Q: What does HSE06 (relaxed in HSE06) give for one added water molecule (whole or as two hydroxyls) in amorphous In-Zn oxide (In:Zn = 1:2) (mean over sites beside voids, Fermi level at the conduction band minimum, against water vapour) (remark: a learned potential made the glass; not checked against measurements, and a related check on crystals missed; without dispersion)?
A: The formation energy (charge 0, as two hydroxyls) is -0.82 eV and the formation energy (charge 0, as a whole molecule) is -0.15 eV.

Q: What does rev-vdW-DF2 give for cyclo[C(CH2CH3)CH2CH2CH2CHCH] adsorbed on Mo(110) (remark: this method missed its lab check)?
A: The formation energy (against CH4(g) and H2(g)) is 4.89 eV.

Q: What does DD-PBE0 give for substitutional N at the O site in a-InGaZnO with In:Ga:Zn = 10:1:1 (O site with original O–In bond lengths of 2.15, 2.15, 2.21 and 2.21 Å, E_F at the CBM, referenced to ½N₂ and ½O₂) (remark: a learned potential made the glass; not checked against measurements, and a related check on crystals missed; one site in one model)?
A: The formation energy (charge +1) is 6.23 eV and the formation energy (charge -1) is 3.63 eV.

Q: What does rev-vdW-DF2 give for Ta((CH3)3CNH2)N adsorbed on N-terminated ε-TaN(10-11) (remark: this method missed its lab check)?
A: The formation energy (against Ta(s), CH4(g), NH3(g) and H2(g)) is 0.40 eV.

Task: estimate the DD-PBE0 result for interstitial O in amorphous In-Ga-Zn oxide (In:Ga:Zn = 1:2:1) (at a site where it rests at charge 0 as a peroxide ion, with O bonded to Zn at 2.00 Å, Zn at 2.03 Å, Zn at 2.14 Å, and O bonded to Ga at 2.03 Å, Fermi level at the conduction band minimum, against ½O2) (remark: a learned potential made the glass; not checked against measurements, and a related check on crystals missed; one site in one model).
Answer: formation energy (charge 0) 0.88 eV and formation energy (charge -2) -2.14 eV

Task: estimate the HSE06 result for nitrogen vacancy near the SiO₂/GaN(1-100) interface (0.6 Å into the GaN from interface 2, at a site bonded to 3 Ga + 1 Si, Fermi level at the VBM of GaN, against N2 molecules) (remark: one site in one model; the defect moves or rebonds away from this site; includes a wider rearrangement of the stack; not converged with the cell's size; not checked against measurements).
Answer: formation energy (charge +3) -1.88 eV and formation energy (charge +2) -0.27 eV

Task: estimate the RPBE//rev-vdW-DF2 result for atomic O adsorbed on Ir(111) precovered with 5.8 CO per nm² (1.03 nm² cell) (remark: the same calculation in rev-vdW-DF2 missed its lab check on clean surfaces).
Answer: formation energy (against H2O(g) and H2(g)) 0.97 eV and change in adsorption energy from the clean surface (positive if weaker) 0.12 eV

Q: What does r²SCAN give for H interstitial close to the Si(001)/HfO₂ interface (7.9 Å into the Si from interface 2, the lower (001) face of Si against HfO2, bonded to 2 Si at charge +1, bonded to 1 Si at charge -1, Fermi level at the VBM of Si, against H2 molecules) (remark: one site in one model; its depth differs with its charge; not checked against measurements)?
A: The formation energy (charge +1) is 1.05 eV.

Q: What does r2SCAN+rVV10//rev-vdW-DF2 give for MoH2Cp adsorbed on Mo/N-terminated β-Mo2N(001) (remark: the same calculation in rev-vdW-DF2 missed its lab check)?
A: The formation energy (against Mo(s), CH4(g) and H2(g)) is 4.10 eV.

Q: What does HSE06 give for oxygen interstitial defect in a-In-Zn-O, In/Zn = 1/5 (at a site where it rests at charge 0 as a peroxide ion, with O bonded to Zn at 1.99 Å, Zn at 2.01 Å, Zn at 2.30 Å, and O bonded to Zn at 1.96 Å, Zn at 2.05 Å, Fermi level at the conduction band minimum, against ½O2) (remark: a learned potential made the glass; not checked against measurements, and a related check on crystals missed; a single hole may be bound too weakly; one site in one model)?
A: The formation energy (charge -1) is 1.02 eV.

Task: estimate the RPBE//rev-vdW-DF2 result for Ti(NH3)Cl4 adsorbed on N/Ti-terminated TiN(100) (remark: the same calculation in rev-vdW-DF2 missed its lab check).
Answer: formation energy (against Ti(s), HCl(g), NH3(g) and H2(g)) -7.32 eV

Q: What does RPBE//rev-vdW-DF2 give for SiF(CH3)2 adsorbed on W(110) (remark: the same calculation in rev-vdW-DF2 missed its lab check)?
A: The formation energy (against CH4(g), SiH4(g), HF(g) and H2(g)) is -0.86 eV.

Q: What does DD-PBE0 give for an interstitial O₂ molecule in a-InGaO with In:Ga = 1:2 (at the edge of a void, where it stays an S = 1 O₂ molecule at net charge 0, neither O attached to a metal, electron chemical potential at the CBM, O₂ gas reservoir) (remark: a learned potential made the glass; not checked against measurements, and a related check on crystals missed; without dispersion; one site in one model; includes a lasting rearrangement of the glass)?
A: The formation energy (charge -2) is -1.48 eV.

Task: estimate the DD-PBE0 result for Cl on O's site in amorphous InGaZnO4 (at an O site originally bonded to Ga at 1.83 Å, Zn at 1.93 Å, Zn at 1.96 Å, Fermi level at the conduction band minimum, against ½Cl2 and ½O2) (remark: a learned potential made the glass; not checked against measurements; one site in one model; includes a lasting rearrangement of the glass).
Answer: formation energy (charge -1) 2.85 eV

Task: estimate the rev-vdW-DF2 result for Rh(EtCp)(CO) adsorbed on Rh(111) (remark: this method missed its lab check).
Answer: formation energy (against Rh(s), CH4(g), H2O(g) and H2(g)) 6.67 eV

Task: estimate the DD-PBE0 result for substitutional F at the O site in a-InGaZnO with In:Ga:Zn = 2:1:2 (n-type limit (E_F at the CBM), chemical potentials set by ½F₂ and ½O₂, original first shell of the O site: Zn at 2.01 Å, In at 2.08, 2.19 and 2.24 Å) (remark: a learned potential made the glass; not checked against measurements; one site in one model; the ion has left its site, so it's more like an interstitial near a neutral vacancy).
Answer: formation energy (charge -1) 0.13 eV

Task: estimate the HSE06 (relaxed in HSE06) result for substitutional N at the O site in a-InGaZnO with In:Ga:Zn = 1:4:1 (oxygen position formerly bound to zinc at 1.96 and 1.98 Å, gallium at 2.02 Å and indium at 2.17 Å, Fermi level at the bottom of the conduction band, relative to half a molecule each of N₂ and O₂) (remark: a learned potential made the glass; not checked against measurements, and a related check on crystals missed; one site in one model).
Answer: formation energy (charge 0) 4.90 eV and formation energy (charge -1) 3.51 eV

Q: What does r²SCAN give for Cl on O's site in amorphous Ga-Zn oxide (Ga:Zn = 5:1) (at an O site originally bonded to Ga at 1.84 Å, Ga at 1.92 Å, Ga at 1.96 Å, Fermi level at the conduction band minimum, against ½Cl2 and ½O2) (remark: a learned potential made the glass; not checked against measurements; one site in one model)?
A: The formation energy (charge +1) is 2.71 eV and the formation energy (charge -1) is 3.92 eV.

Task: estimate the RPBE//rev-vdW-DF2 result for adsorbed CH₂CHCHC on Ru(0001) (remark: the same calculation in rev-vdW-DF2 missed its lab check).
Answer: formation energy (against CH4(g) and H2(g)) 4.41 eV

Q: What does r2SCAN+rVV10//rev-vdW-DF2 give for CCN adsorbed on the Si-terminated NbSi₂(10-12) surface (remark: the same calculation in rev-vdW-DF2 missed its lab check; the surface itself rearranges)?
A: The formation energy (against CH4(g), NH3(g) and H2(g)) is 3.48 eV.

Task: estimate the rev-vdW-DF2 result for CH₃CCHC(CH₃)O/CoSi(100) with mixed Co/Si termination (remark: this method missed its lab check).
Answer: formation energy (against CH4(g), H2O(g) and H2(g)) 3.99 eV

Q: What does HSE06 give for substitutional N at the O site in a-InGaZnO with In:Ga:Zn = 3:1:1 (in place of an O atom that had three In neighbors at 2.03, 2.06 and 2.09 Å, Fermi level at the bottom of the conduction band, with 1/2 N₂ and 1/2 O₂ as references) (remark: a learned potential made the glass; not checked against measurements, and a related check on crystals missed; one site in one model)?
A: The formation energy (charge +1) is 4.84 eV and the formation energy (charge -1) is 4.50 eV.

Q: What does rev-vdW-DF2 give for CH3C(C)CH3 adsorbed on Al-terminated Al3Ti(110) (remark: this method missed its lab check)?
A: The formation energy (against CH4(g) and H2(g)) is 3.36 eV.

Task: estimate the r2SCAN+rVV10//rev-vdW-DF2 result for Al(CH3CH(CH2)CH3) adsorbed on Al-terminated Al3Ta(110) (remark: the same calculation in rev-vdW-DF2 missed its lab check).
Answer: formation energy (against Al(s), CH4(g) and H2(g)) 2.69 eV